{"formula": "SiO2(101) (α-cristobalite, 4.9 F/nm²)", "case": "etch step (*O)3SiF + HF(g) + HF(g) → (*O)2SiF2 + *OH + HF(g) (HF breaking the Si-O back bond, with a second HF as the proton's relay), 1.63 nm² cell", "xc": "r2SCAN+rVV10", "TS imaginary frequency (lower bound) [cm⁻¹]": 605}